* W2MoCrN4 (space group No. 164): DFT (PBEsol) (remark: doubtful) DOS within ~0.4 eV of EF 0.507 states/eV per atom
* TiMo3S4Se4 (space group No. 25), neutral vacancy on the molybdenum sublattice (V_Mo) (site 1 of 3), 24-atom cell: DFT-LDA DOS within ~0.4 eV of EF 0.184 states/eV per atom
* NbSnS2Se2 (space group No. 10): optB88-vdW DOS within ~0.4 eV of EF 0.394 states/eV per atom
* Sc3TiN4 (space group Pm-3m): DFT (PBEsol) (remark: doubtful) DOS within ~0.4 eV of EF 0.169 states/eV per atom
* KNa4Ba (space group No. 187): DFT (PBEsol) DOS within ~0.4 eV of EF 0.756 states/eV per atom
* Mo6InAs (space group Pm-3): r²SCAN+SOC DOS within ~0.4 eV of EF 0.505 states/eV per atom
* delta′-dititanium nitride (space group No. 141), carbon dopant on a nitrogen site (C_N), 25% C: DFT (PBEsol) DOS within ~0.4 eV of EF 0.504 states/eV per atom
* cubic MnTi2O4: DFT (PBEsol) DOS within ~0.4 eV of EF 0.518 states/eV per atom, spin polarization ratio near the Fermi energy -33.94 %, max. atomic spin moment ms 4.076 μB
* ordered Ta0.5Nb0.5WAs4 (space group No. 8): DFT (r2SCAN) DOS within ~0.4 eV of EF 0.319 states/eV per atom
* TiNbCo4 (space group No. 216): DFT (PBEsol) DOS within ~0.4 eV of EF 1.447 states/eV per atom, spin polarization ratio near the Fermi energy -6.01 %, max. atomic spin moment ms 0.258 μB
* Nb2Cd3P4 (space group No. 215): DFT-LDA DOS within ~0.4 eV of EF 0.590 states/eV per atom
* ordered InP0.25As0.25Sb0.5 (space group No. 8), silicon dopant on an antimony site (Si_Sb) (site 2 of 2), under +3% of biaxial strain in the (001) plane (on the ordered crystal's own axes), 12.5% Si: DFT (PBEsol) DOS within ~0.4 eV of EF 0.126 states/eV per atom
* Hf3ZrCN3 (space group No. 25), neutral boron interstitial defect (B_i), 32-atom cell: DFT (r2SCAN) DOS within ~0.4 eV of EF 0.215 states/eV per atom
* ordered LiFeP0.5Sb0.25As0.25 (space group No. 107): DFT (PBE) (remark: doubtful: the average over energy may be far from the value at the Fermi level itself, and can even change the other way) DOS within ~0.4 eV of EF 0.564 states/eV per atom
* ScTiC2 (space group R-3m): WC DOS within ~0.4 eV of EF 0.420 states/eV per atom
* Co3Ir (space group No. 194): LAK DOS within ~0.4 eV of EF 0.737 states/eV per atom, spin polarization ratio near the Fermi energy -63.89 %, max. atomic spin moment ms 2.035 μB
* Hf4CN3 (space group No. 65), boron dopant on a nitrogen site (B_N) (site 1 of 2), 16.7% B: SCAN DOS within ~0.4 eV of EF 0.216 states/eV per atom
* NbWTe4 (space group No. 187), neutral antisite niobium on the tellurium sublattice (Nb_Te) (next to 3 Nb), 24-atom cell: DFT-LDA DOS within ~0.4 eV of EF 0.326 states/eV per atom
* TaW2Mo2C5 (space group No. 156), manganese dopant on a tungsten site (Mn_W) (site 1 of 2), 25% Mn: r²SCAN+SOC DOS within ~0.4 eV of EF 0.328 states/eV per atom
* Hf2VN3 (space group No. 164): DFT (r2SCAN) DOS within ~0.4 eV of EF 0.450 states/eV per atom
* A15 Zr3Sn (space group No. 223), germanium dopant on a tin site (Ge_Sn), 12.5% Ge: DFT (PBEsol) DOS within ~0.4 eV of EF 1.261 states/eV per atom
* Nb2W2S3Se5 (space group P3m1): DFT-LDA DOS within ~0.4 eV of EF 0.372 states/eV per atom
* Si2CGe (space group No. 160), neutral antisite carbon on the silicon sublattice (C_Si) (next to 1 C), 28-atom cell: GFN1-xTB (tight binding) DOS within ~0.4 eV of EF 0.127 states/eV per atom
* TaWCN (space group No. 25), bismuth dopant on a tantalum site (Bi_Ta), 25% Bi: DFT (PBE) DOS within ~0.4 eV of EF 0.286 states/eV per atom